Crystal	Symmetry	Case	Theory	Remark	Result
rutile vanadium dioxide	#136	-	rMGGAC	-	net moment 0.33 μB per atom
NaAcPb2S4	Fmmm	-	PBEsol	-	volume 25.9 Å³ per atom
As₃B₂In₂Sb	#42	at p = 2 GPa	r2SCAN	-	density of states within about 0.2 eV of the Fermi level 0.040 states/eV per atom
Ti8Co6PdPt	P2/m	-	r2SCAN	-	volume 14.0 Å³ per atom
Ag₂AuNi	#123	at p = 1.5 GPa	MVS	doubtful: the average over energy may be far from the value at the Fermi level itself, and can even change the other way	density of states within about 0.2 eV of the Fermi level 0.597 states/eV per atom
NiO₆Sb₂Sr	#146	-	PBEsol	-	mean electron mass 2.43 electron masses
Sr2SnTe5	Cm	-	r2SCAN	-	energy of formation -0.93 eV per atom
Ga4Sb3As7	R3	-	HSE06	-	calculated smallest direct gap 0.528 eV
Cs₂N₄TiW	#82	-	PBEsol0+SOC	-	volume 19.5 Å³ per atom
CoNi2Zn	P4/mmm	-	LDA	-	elastic constant C12 198.0 GPa; elastic constant C13 192.4 GPa; elastic constant C33 286.5 GPa; elastic constant C44 113.7 GPa; largest spin moment on one atom 1.353 μB; magnetocrystalline anisotropy (positive for an easy axis) -0.009 meV/atom
Co9B2Ge4	I-42m	+1.5% uniaxial strain along [001]	PBEsol	-	volume 10.6 Å³ per atom
α-Zn3P2	P42/nmc	+1.2% uniaxial strain along [001]	PBEsol	doubtful: the gap is so narrow that the bands may be inverted	mean electron mass 0.15 electron masses